DFT results

Formula; Symmetry; Theory; Computed energy band gap [eV]
niobium gallium carbide; No. 166; HSE12s; 0.00
ZrTi2PtSi4; Pm; HSE06 hybrid DFT; 0.00
Ti10TaNb; C2/m; HSE06 hybrid DFT; 0.00
Sn2ZnO2Cl2; C2/m; HSE06 hybrid DFT; 3.29